{"compound": "HgCr2S4", "space_group": "Fd-3m", "method": "r2SCAN", "m(Cr) [Bohr magnetons]": 2.80, "m(S) [Bohr magnetons]": -0.07, "lab value": "ordered moment = 2.71 μB (for Cr, 4.2 K)"}
{"compound": "KUI2Br8", "space_group": "#2", "method": "r²SCAN+rVV10", "m(U) [Bohr magnetons]": 1.20}
{"compound": "Ni3Pa(BO3)4", "space_group": "C2", "method": "r²SCAN+U", "m(Pa) [Bohr magnetons]": 0.04}
{"compound": "Sc4MgAg", "space_group": "#123", "method": "r2SCAN", "m(Ag) [Bohr magnetons]": 0.03}
{"compound": "C12H14Cl6N2Pu", "space_group": "P-1", "method": "r²SCAN+rVV10", "m(Pu) [Bohr magnetons]": 3.84}
{"compound": "ScAmO3", "space_group": "Pnma", "method": "r2SCAN", "m(Am) [Bohr magnetons]": 5.40}
{"compound": "FeNi2InN", "space_group": "P4/mmm", "method": "r2SCAN", "m(Fe) [Bohr magnetons]": 2.22, "m(In) [Bohr magnetons]": -0.05, "m(N) [Bohr magnetons]": 0.04}
{"compound": "Y8ZnIn3", "space_group": "#186", "method": "r2SCAN", "m(In) [Bohr magnetons]": -0.04}